mBEEF gives orthorhombic VMo$_{3}$Ge$_{8}$ [Immm] (remark: doubtful: it includes the strain energy of another functional's geometry) an energy of mixing from MoGe2 and VGe2 in the I4/mmm structure of -2.652 meV/atom.